Sr2Ca2Sb2O (space group I4/mmm) by r2SCAN+rVV10 -> B0 51 GPa
ScAlB2O6 (space group R-3, #148) by r2SCAN -> B0 200 GPa
SnPdAg2 (space group F-43m, #216) by r2SCAN -> B0 114 GPa
Ir9FeTa2 (space group P4/mmm, #123) by r2SCAN -> B0 333 GPa
In5Sc4Ba (space group P4/mmm, #123) by r2SCAN -> B0 57 GPa
NiMnBaP2 (space group I-4m2, #119) by r2SCAN -> B0 68 GPa
Ba2Sb (space group I4/mmm) by r2SCAN+rVV10 -> B0 26 GPa
NbTa2 (space group P-3m1, #164) by r2SCAN -> B0 194 GPa